{"formula": "gaseous hfac⁻", "case": "singlet, anion of: the neutral radical of the hexafluoroacetylacetonato ligand", "xc": "ωB97X-D3(BJ)", "C-O bond distance [angstrom]": 1.231, "shortest C–C bond [angstrom]": 1.418, "greatest internuclear distance between two C atoms bonded to each other [angstrom]": 1.565, "C-H bond distance [angstrom]": 1.087, "C-F bond distance [angstrom]": 1.356}